Calculated properties

reaction Ir(C2H4)2(Cp)* → Ir(cyclo[CCHCHCHCH])(C2H4)2* + H* on Ir(211)
functional: harmonic transition-state theory on optB88-vdW//rev-vdW-DF2
remark: the same calculation in rev-vdW-DF2 missed its lab check on barriers; an adsorbate's ring lies on the surface, and has nearly left its metal; the barrier may be far too high, as the path may not begin at the reactant's lowest pose; it probably has a faster way to split
base-10 logarithm of the forward reaction rate constant in s⁻¹ at 200 °C: -0.7
base-10 logarithm of the forward reaction rate constant in s⁻¹ at 300 °C: 1.4
base-10 logarithm of the forward reaction rate constant in s⁻¹ at 400 °C: 3.0
log10 of the reverse rate coefficient in s⁻¹ per surface site at 300 °C, for unit coverages of the reacting species: -5.0

cubic MgO in Fm-3m, lithium dopant on a magnesium site next to a sodium dopant on a magnesium site, minimum-energy configuration at every charge state
functional: HSEsol
remark: not checked against measurements
Ω_rel at q = 0: 5.8 Å3

amorphous SiO2 surface bearing 4.1 OH groups per nm², reaction O-H* + O-B(OH)2* → (O)2B(OH)* + H2O (condensation; following O-H* + BCl3 → O-BCl2* + HCl and then O-BCl2* + H2O → O-BCl(OH)* + HCl and then O-BCl(OH)* + H2O → O-B(OH)2* + HCl; the grafted B is bonded to one O of the surface), cell cross-section 1.45 nm² parallel to the surface
functional: r2SCAN+rVV10
remark: not checked against measurements; one patch of a glass that a learned potential made
E_act: 0.75 eV
activation energy of the reverse reaction starting from the adsorbed products: 0.90 eV

amorphous InGaZnO_x (In/Ga/Zn molar ratio 1/4/1), O atom (bonded to 2 Ga and 1 Zn; 3.06 Å from the defect) at an O vacancy (charge +2; the missing O was bonded to 1 In, 2 Ga and 1 Zn; nearest metals In at 2.4 Å, Ga at 2.5 Å, Zn at 2.7 Å, Ga at 2.8 Å and Zn at 3.2 Å)
functional: r²SCAN
remark: not checked against measurements; a learned potential made the glass; includes a lasting rearrangement of the glass; without the cell's charged background, about 0.2 eV higher per unit of positive charge; with the core hole its sign may differ
initial-state ΔBE(O 1s) vs. the O mean in the defect-free film: -0.39 eV
O 1s binding energy shift in the initial-state approximation, relative to the same atom without the defect: 0.02 eV

chlorine-terminated m-HfO2(-111) with a Cl surface density of 9.2 nm⁻², reaction Hf* + 4 Cl* + 4 CF3COOH(g) → Hf vacancy + Hf(CF3COO)4(g) + 4 HCl(g) at a top Hf atom (originally bonded to 4 O and 3 Cl), simulation cell with a 1.31 nm² cross-section parallel to the surface
functional: HSE06-D3(BJ)//r2SCAN+rVV10
remark: r2SCAN+rVV10 missed its lab check on which materials etch; includes the strain of a crowded layer; may include a rearrangement of the surface
energy of the overall reaction per atom removed: 2.13 eV

Mn adatom on Au(111)
functional: transition-state theory on PBEsol with r2SCAN+rVV10's prefactor
remark: the same calculation in r2SCAN+rVV10 missed its lab check on barriers
single-path hopping rate in the most favorable direction at 25 °C: 1.1e+11 s⁻¹

hydroxylated m-ZrO2(-111) slab carrying 4.5 bridging OH groups per square nanometre, reaction O-H* + Ti(OiPr)4 → O-Ti(OiPr)3* + iPrOH (first ligand exchange), calculated in a cell of 1.33 square nanometers
functional: r2SCAN+rVV10
TS bond length of the new H-O bond: 1.13 angstrom
TS bond length of the new Ti-O bond: 2.01 angstrom
TS bond length of the scissile O-H bond: 1.29 angstrom
TS bond length of the scissile Ti-O bond: 2.08 angstrom
transition-state ν_imag (lower bound): 722 1/cm

bare Pd(111) surface, reacted SiH2I2 (split into SiH (on Pd), H (on Pd) and 2 × I (on Pd)), adsorption density 0.95 nm⁻²
functional: r2SCAN on r2SCAN+rVV10 geometries
remark: other products may be lower
work function of the adsorbate-covered surface: 4.84 eV

AlF3, F primary knock-on atom (PKA), α-AlF3, CN 2 (Al), 176-atom box at 0 K, [-0.81 -0.19 1 0.1] recoil 79° from the nearest neighbour bond, impact parameter 0.8 Å on the F atom 3.3 Å away along the path, one trajectory, PKA energy 35.7 eV
functional: r2SCAN molecular dynamics
displacement of the primary knock-on atom from its lattice site at 2.95 fs: 0.56 angstrom
displacement of the primary knock-on atom from its lattice site at 4.14 fs: 0.78 angstrom
displacement of the primary knock-on atom from its lattice site at 5.94 fs: 1.11 angstrom
displacement of the primary knock-on atom from its lattice site at 9.07 fs: 1.64 angstrom
displacement of the primary knock-on atom from its lattice site at 13.95 fs: 2.34 angstrom
displacement of the primary knock-on atom from its lattice site at 20.49 fs: 2.75 angstrom

zircon-type HfSiO4, phosphorus dopant on a silicon site next to a silicon-on-hafnium antisite, charge +1, atom: O with 1 P at 1.51 Å and 1 Hf at 2.10 Å, 1.5 Å from the defect
functional: r2SCAN ΔSCF
remark: such values missed their lab check
ΔEB(O 1s) relative to the perfect crystal: 0.67 eV
initial-state component of the oxygen 1s XPS chemical shift, referenced to the defect-free host: 0.43 eV
screening contribution to the O 1s binding-energy shift with respect to the pristine crystal: 0.24 eV

BN in F-43m, O on N's site next to a vacancy of N, charge +1, spin 1/2, about Cs symmetry, nucleus: N with 4 B at 1.54 to 1.56 Å, 2.54 Å from the atom with the most spin, mean of 2 alike
functional: PBEsol on HSE06 geometries
remark: this charge is never the stable one; the sign means little, as η is near 1
¹⁴N nuclear quadrupole coupling constant: -0.24 MHz

the reaction Al(CH3)3* + PtF6* → Al(CH3)3F* + PtF5* on Pt(111)
functional: RPBE//rev-vdW-DF2
remark: this method puts whole depositions too far uphill; a bond is so stretched that an adsorbate may be little more than its pieces
ΔE_rxn (species adsorbed separately): -1.44 eV

cubic In2O3 (Ia-3) doped with 1.9×10²¹ cm⁻³ P (6.25% of the In sites), dopants: neutral and periodic, site neighbors: 6 O, lattice: undoped r2SCAN, site symmetry: 2, SOC: off
functional: TASK on r2SCAN geometries
remark: not checked against measurements; the host is distorted throughout the cell; the valence band edge is ill-defined
calculated mean energy of the in-gap impurity band above the valence band maximum: 0.24 eV
calculated in-gap impurity band minimum (energy above the VBM): 0.12 eV
calculated upper edge of the dopant-induced band in the gap with respect to the valence-band maximum: 0.37 eV
filling factor of the impurity band within the energy gap: 100 %
fraction of the in-gap impurity band localized on P: 0.0 %
proportion of the impurity-induced gap states on the phosphorus atom's nearest neighbours: 67 %

thermal ALD of Ti5Si3 on Si/Ti-terminated Ti5Si3(0001) from TiCpCl3, then SiCl4, then H2, doses: 10 Pa for 2 s then 100 Pa for 10 s then 100 Pa for 10 s, with 5 s purges
functional: a mean-field microkinetic model on optB88-vdW//rev-vdW-DF2 (worse than guessing on published processes)
remark: this model missed its lab check; the model has no sink for the precursor's carbon, so any that stays limits growth; some by-products' volatility is assumed; no growth of Ti5Si3, with solid TiC favoured; that may be false, as this functional puts deposition too far uphill
net Si deposition per ALD cycle at 200 °C: -0.028 atoms/nm²
net Ti deposition per ALD cycle at 200 °C: -0.047 atoms/nm²

interstitial O2 molecule in a-InGaO with In:Ga = 1:5, at the edge of a void, where it stays an S = 1 O2 molecule at net charge 0, neither O attached to a metal, electron chemical potential at the CBM, O2 gas reservoir
functional: r²SCAN
remark: a learned potential made the glass; not checked against measurements, and a related check on crystals missed; without dispersion; one site in one model
formation energy in charge state 0: 0.31 eV
formation energy in charge state -1: 0.03 eV
formation energy in charge state -2: -0.83 eV

HfZrO4 in Pc, carbon dopant on an oxygen site next to a tungsten dopant on a hafnium site, alloy with ordered site occupancies, energetically preferred defect structure taken separately for each charge
functional: DD-r2SCAN
remark: not checked against measurements
P_min (q = -2, EF at VBM), lowest principal value of the elastic dipole tensor Pij (P > 0 for expansion): 3.9 eV
intermediate principal value of the elastic dipole tensor (positive = expansive) for charge state -2, Fermi level at the VBM: 11.2 eV
maximum eigenvalue of the elastic dipole tensor Pij for q = -2 and EF = E_VBM (positive = expansive): 17.6 eV

Pt/Cu(111) (single adatom, 1.5% biaxial tensile strain)
functional: transition-state theory on RPBE with r2SCAN+rVV10's prefactor
remark: not checked against measurements; only a scale, as the barrier is under 3 kT
single-path hopping rate in the most favorable direction at 25 °C: 3e+11 s⁻¹
single-path hopping rate in the most favorable direction at 100 °C: 4.4e+11 s⁻¹
single-path hopping rate in the most favorable direction at 250 °C: 6.7e+11 s⁻¹
single-path hopping rate in the most favorable direction at 400 °C: 8.5e+11 s⁻¹

amorphous In-Ga-Zn oxide (In:Ga:Zn = 1:3:6), O atom (bonded to 1 Ga and 3 Zn; 3.22 Å from the defect) at an O vacancy with one H 2.9 Å away (charge -1; as H on metal; the missing O was bonded to 1 Ga and 3 Zn; the metals nearest to the vacant site are Zn at 1.7 Å, Ga at 1.7 Å, Zn at 1.7 Å, Zn at 2.6 Å and Zn at 2.9 Å)
functional: HSE06 on r2SCAN geometries
remark: such values missed their lab check; a learned potential made the glass; metals trap two of the electrons, and in HSE06 such forms are almost never as stable as charge +1
electric quadrupole coupling constant C_Q of the O-17 nucleus: 2.35 MHz

ZrO2 (polar orthorhombic Pca2₁) doped with Sc on 12.5% of the cation sublattice and charge-balanced by vacancies on 3.12% of O sites, (001) film, -2% biaxial strain, Zr28Sc4O62 SQS cell, single domain, axis 1 = long axis, axis 3 ∥ P (fluorite reference)
functional: r2SCAN+rVV10
remark: not checked against measurements; the polar phase is strongly distorted
effective thin-film piezoelectric coefficient d33,f (substrate-clamped, along the surface normal): 6.01 pm/V

Ni(CH2CHCH2)(CH2CCH2) on δ-Ni2Si(100) in the b < a < c setting, Ni-terminated, precovered with SiCl (8.6 nm⁻²), 1.05 nm² of surface per periodic cell
functional: optB88-vdW//rev-vdW-DF2
remark: the same calculation in rev-vdW-DF2 missed its lab check on clean surfaces; the surface itself rearranges; the layer rearranges into a lower form than its reference; an adsorbed state may be short-lived
ΔEf (vs. Ni(s), CH4(g), H2(g)): 8.04 eV

wurtzite GaN in P63mc, iron dopant on a gallium site next to a magnesium dopant on a gallium site, charge state -1, Cs symmetry
functional: RPBE at r2SCAN's lattice
average Mg–N bond length over 4 bonds to the defect Mg: 2.027 angstrom

H3PO4 attack on a Sn(OH)2F-OSn(OH)3 cluster representing SnO2 with Sn–O bond rupture in aqueous medium, 3 additional explicit H₂O, etchant at 1 mol L⁻¹, path starting with binding of the new group at the metal center
functional: LC-ωPBE-D3(BJ)/SMD//B3LYP-D4
remark: this method missed its lab check; rough, as its top isn't a saddle; the metal has fewer neighbors than in many solids, so may react far more easily than its film; the metal may hold too few waters; ωB97M-V's barriers on metals are below measured ones; forms with a further bridge, which can be much lower, were left out
maximum Gibbs energy rise from the reactants or any minimum to a later transition state at 25 °C: 58.8 kJ/mol
log10 of the Eyring rate constant per bond (s⁻¹) at 25 °C and 1 M etchant: 2.5

amorphous InGaZnO_x (In/Ga/Zn molar ratio 2/3/1), O atom (neighbours In at 2.08 Å (which has 4 O), In at 2.10 Å (6 O), In at 2.15 Å (5 O); 2.6 Å from the defect) at an O vacancy holding two H (charge 0; as two H on metals; the missing O was bonded to 2 In and 2 Ga; nearest metals Ga at 2.2 Å, In at 2.3 Å, In at 2.4 Å, Ga at 2.5 Å and In at 3.4 Å)
functional: r²SCAN
remark: not checked against measurements; a learned potential made the glass; with the core hole its sign may differ
initial-state ΔBE(O 1s) vs. the O mean in the defect-free film: -0.78 eV
O 1s binding energy shift in the initial-state approximation, relative to the same atom without the defect: -0.38 eV

F-43m InSb containing 2.3×10²⁰ cm⁻³ of Ge_Sb defects (1.56% of Sb sites), neutral dopants in a periodic supercell, lattice constants fixed at the undoped r2SCAN+rVV10 values, without SOC
functional: LAK on r2SCAN geometries
remark: the same calculation in HSE06 missed its lab check
increase in the optical absorption threshold energy: 0.247 eV
optical effective mass of holes m*_opt: 0.374 m₀
unscreened free-carrier plasma energy: 0.912 eV

hydroxylated (0001) surface of wurtzite ZnO with 5.6 bridging OH groups per nm², surface Zn atom (bonded to 3 O, and to Cl of the adsorbate; 1.3 Å below the adsorbate-free surface's top heavy atom; one of 2 alike) beside reacted TaCl5 (split into Cl4Ta (on O and Zn) and Cl (on Zn)), adsorption density 0.92 nm⁻²
functional: r2SCAN ΔSCF on r2SCAN+rVV10 geometries
remark: its lab check passed, but had no case like this; the slab has an unscreened polarization field; the slab's own field lowers the top's lines by roughly 0.2 eV against the substrate's; its calibration, in a metal, may not carry over; other products may be lower
Zn 2p3/2 core-level binding energy (CLBE, from the surface's pre-adsorption vacuum level, aligned to one measured peak): 1024.34 eV

amorphous oxide of Ga and Zn in the atomic ratio 1:2, O atom (bonded to 1 Ga and 3 Zn; 3.51 Å from the defect) at an O vacancy (charge +2; the missing O was bonded to 1 Ga and 3 Zn; nearest metals Zn at 2.3 Å, Zn at 2.8 Å, Zn at 3.3 Å, Zn at 3.3 Å and Zn at 3.6 Å)
functional: LAK on r2SCAN geometries
remark: such values missed their lab check; a learned potential made the glass; includes a lasting rearrangement of the glass
electric quadrupole coupling constant C_Q of the O-17 nucleus: 2.84 MHz

InAlP2 in P-4m2, interstitial Zn
functional: r²SCAN
distance between Zn and its nearest neighbor Al in the 0 charge state: 2.53 angstrom

P diffusion along the coincident-site Mo(110)/TiN(111) heterointerface (Ti-terminated TiN), periodic interface cell with 14:13 surface cells, 0.8° between the lattices, TiN strain 0.2% × -2.7%
functional: RPBE
remark: the same calculation in r2SCAN missed its lab check; an idealized interface
migration energy of the substitutional phosphorus–molybdenum vacancy complex along [-111]: 1.26 eV
migration energy of the substitutional phosphorus–molybdenum vacancy complex along [1-12]: 1.26 eV
P interstitial(cy) migration barrier along [-111]: 2.49 eV
P interstitial(cy) migration barrier along [1-12]: 2.49 eV

amorphous oxide of Ga and Zn in the atomic ratio 5:1, metal with a share of the trapped electrons at an O vacancy (charge 0)
functional: HSE06 ΔSCF on r2SCAN geometries
remark: not checked against measurements; a learned potential made the glass; some sites include a lasting rearrangement of the glass
ΔEB(Ga 2p) relative to the Ga average in the defect-free film (mean of 60 sites where the atom is Ga): -0.41 eV
ΔEB(Ga 2p) relative to the Ga average in the defect-free film (minimum of 60 Ga sites): -1.06 eV
highest gallium 2p binding-energy shift among the 60 sites occupied by gallium, with that element's mean in the defect-free film taken as zero: 0.31 eV
1σ spread of the Ga 2p core-level binding-energy shift over 60 sites where that atom is Ga: 0.29 eV
Ga 2p BE shift vs. the defect-free film's Ga mean (average of the 50 sites with 3 O as bonded neighbors): -0.42 eV
Ga 2p BE shift vs. the defect-free film's Ga mean (average of the 10 sites with 4 O as bonded neighbors): -0.36 eV

(0001) face of hexagonal-phase La2O3 after hydroxylation, with OH at an areal density of 10.0 nm⁻², surface O atom (bonded to H and 2 La; donating an H bond to O; 0.1 Å above the adsorbate-free surface's top heavy atom) beside the adsorbed product of the step O-Zr(NEtMe)3* + H2O → O-Zr(NEtMe)2(OH)* + HNEtMe (earlier: Zr(NEtMe)4 binds at O-H and loses NEtMe as HNEtMe), adsorption density 0.83 nm⁻²
functional: r2SCAN on r2SCAN+rVV10 geometries
remark: one of several forms of this termination; the surface is metastable, as it has a lower form; the product may have lower forms; a little less sure, as it converged slowly
Bader charge on O in the core-hole state, including the charge of the hole: -0.84 e

amorphous In-Ga oxide (In:Ga = 1:2), O atom (bonded to 1 In and 2 Ga; 3.84 Å from the defect) at an O vacancy holding one H (charge +1; as H on metal; the missing O was bonded to 1 In and 2 Ga; nearest metals Ga at 1.8 Å, Ga at 1.9 Å, In at 2.1 Å, Ga at 3.0 Å and Ga at 3.3 Å)
functional: LAK on r2SCAN geometries
remark: such values missed their lab check; a learned potential made the glass
electric quadrupole coupling constant C_Q of the O-17 nucleus: 5.00 MHz

SiO2 on Si3N4, N vacancy with added Cl (charge 0; 1.9 Å into the amorphous SiO2 from the interface; nearest its centre are Cl at 0.0 Å, Si at 2.1 Å and Si at 2.2 Å) in a stack
functional: PBEsol on HSE06 geometries
remark: atoms' shifts narrowly missed their lab check; one small model of the interface; atoms move off their sites
initial-state shift in the 2p binding energy of one silicon atom caused by the defect centered 2.1 Å away: 1.33 eV
initial-state shift in the 2p binding energy of one silicon atom caused by the defect centered 2.2 Å away: 1.27 eV
initial-state shift in the 1s binding energy of one oxygen atom caused by the defect centered 2.7 Å away: -0.14 eV
defect-induced O 1s XPS binding energy shift in the initial-state approximation for an atom located 2.8 Å from the center of the defect, ranked 3rd of the 3 types there in descending order of value: 0.75 eV
initial-state O 1s BE shift due to the defect for the atom with the 2nd highest of 3 distinct values 2.8 Å from its center: 0.87 eV
initial-state contribution to the defect-induced O 1s binding-energy shift ΔEB of an individual atom 2.8 Å from the defect center (algebraically largest of 3 distinct shifts at that distance): 0.96 eV